Calculated properties

| formula | system | method | remark | result |
|---|---|---|---|---|
| 4H polytype of SiC (P6₃mc) in which sulfur occupies 1.56% of the carbon sites (7.6×10²⁰ dopants per cm³) | periodic array of neutral dopants, hexagonal site beside 4 Si, at the undoped r2SCAN lattice, site symmetry m, no SOC | TASK on r2SCAN geometries | not checked against measurements; another form is close in energy, and other methods may prefer it; one dopant per cell can't show mixed charge states | number of free carriers each dopant contributes to the host bands 0.00 |
| amorphous In-Ga-Zn oxide (In:Ga:Zn = 2:3:1) | O atom (bonded to 3 In and 1 Ga at 1.95 to 2.32 Å), defect-free, quenched sample 4 | LAK on r2SCAN geometries | such values missed their lab check; a learned potential made the glass; the sign means little, as η is near 1 | C_Q(¹⁷O) 3.28 MHz |